Calculations on tetragonal Cs2USe4 (I4/mmm, No. 139) with r2SCAN yield a ΔHf of -1.39 eV/atom.

With OFR2, we obtain for tetragonal yttrium monoantimonide (YSb) (P4/mmm, No. 123) a ΔHf of -0.90 eV/atom. Experimentally, YSb (NaCl type, Fm-3m) has a formation enthalpy of -53 kcal/mol.